formula & space group & system & method & remark & result \\
\hline
GeSi2N4 & Pm & neutral N vacancy (site 2 of 8), 28-atom cell, from the pure elements & PBEsol & - & ΔE$_{f}$ 3.7 eV \\
Cd2SbPS6 & Cm & - & PBE+D3(BJ) & - & lattice constant a 6.347 Å; b-axis length 11.01 Å; c-axis lattice parameter 6.828 Å; density ρ 4.159 g/cm³; average nearest-neighbor distance 2.299 Å; conventional unit-cell parameter β 107.5 deg \\
Mg2Cd2HgTe2Se3 & P1 & - & r²SCAN+D3(BJ)-ATM & - & Mg$_{2}$Cd$_{2}$HgTe$_{5}$–Mg$_{2}$Cd$_{2}$HgSe$_{5}$ mixing energy (C2 endmembers as reference) 19.39 meV/atom \\
Co$_{3}$Pt$_{5}$GeSi$_{7}$ & Pm, #6 & - & r2SCAN & - & formation energy from the elements -0.6 eV per atom \\
SnSi$_{4}$C$_{2}$Ge$_{3}$ & Cm, #8 & Bi-on-Ge substitution (Bi$_{Ge}$) (site 3 of 3), 1 of 9 replaced & LDA & - & density of states N(E) averaged over approximately E$_{F}$ ± 0.4 eV 0.102 states/eV per atom \\
ReNCl4 & I4 & Mo substituting for Re, 1 in 4 & PET-OMat-S (machine-learned potential) & doubtful: it includes the strain energy of another functional's geometry & ΔE$_{sub}$ -0.2 eV \\
TaGaP & P-62m, #189 & - & PBEsol & doubtful: the cell is unstable against strain in DFT & C$_{11}$ 183.4 GPa; C$_{12}$ 211.6 GPa; C$_{13}$ 115.0 GPa; C$_{33}$ 205.7 GPa; C$_{44}$ 39.05 GPa \\
half-Heusler ScNiSb & - & (110) face, 4.3 Å thick layer & PBE & - & calculated min. direct gap 0.486 eV \\
CaMg14Nb & P-6m2 & neutral Mg vacancy (next to 2 Ca and 10 Mg), 48-atom cell, from the pure elements & PBE & doubtful: it includes the strain energy of another functional's geometry & ΔE$_{f}$ 0.5 eV \\
Ta2W2Se7Te & P1 & Cl substituting for Se (site 6 of 7), 1 in 14 & r²SCAN+D3(BJ) & doubtful & density of states N(E) averaged over approximately E$_{F}$ ± 0.4 eV 0.375 states/eV per atom \\
Y2ScInN4 & I4/mmm & - & HSE03 & - & calculated largest gap near E$_{F}$ 1.213 eV; calculated gap between the highest occupied and lowest unoccupied levels 1.213 eV \\
CuNi$_{2}$I$_{6}$ & C2/m, #12 & freestanding sheet, 2-layer-thick film & HSEsol & not the ground state & net spin moment 0.4 μB/atom \\
PbCdSSe & R3m, #160 & (11-20) face, 6.3 Å thick layer & PBE & - & IP 5.4 eV \\
h-TiAl$_{2}$ & - & - & PET-MAD-S 1.6 (machine-learned potential) & - & formation energy from the elements -0.5 eV per atom \\
Al$_{3}$P$_{2}$As & Imm2, #44 & (010) face, 5.9 Å thick layer & PBEsol & - & surface energy 1.0 J/m2 \\
YSc$_{2}$Al$_{3}$N$_{6}$ & C2/m, #12 & neutral N vacancy (V$_{N}$) (site 2 of 2), pure-element reservoirs, 36-atom supercell & r2SCAN & doubtful: it includes the strain energy of another functional's geometry & ΔE$_{f}$ 4.3 eV \\